DFT results

Calculations on Zr2Nb5In (P4/mmm) with DFT-r2SCAN yield a ΔEf of -0.10 eV/atom. Calculations on SrBiScHfO6 (Pc, monoclinic) with DFT-r2SCAN yield a ΔEf of -3.08 eV/atom. With DFT-r2SCAN, we obtain for Sc3HfN3 (I-43m, cubic) a ΔEf of -1.84 eV/atom. Calculations on Cs4MnO4 (I-4) with r²SCAN+U yield a ΔEf of -1.57 eV/atom.